formula	symmetry	functional	resistivity × mean free path (ρλ) [10⁻¹⁶ Ω m²]	ρ<sub>0λ</sub> along the optimal transport axis [10⁻¹⁶ Ω m²]	ρ<sub>0λ</sub> along the worst transport axis [10⁻¹⁶ Ω m²]	current spin polarisation (positive for majority spin) [%]
TaV<sub>2</sub>W<sub>2</sub>Si<sub>10</sub>	I4/mmm, no. 139	r2SCAN	21.3	15.9	65.8	0.00